Simulation summary

1. zinc-blende AlAs in F-43m, O on As's site: HSE06 hybrid DFT ε(+1/0) − Ev 1.42 eV, Ec − ε(+1/0) 0.67 eV, ε(0/−1) − Ev 1.43 eV, Ec − ε(0/−1) 0.66 eV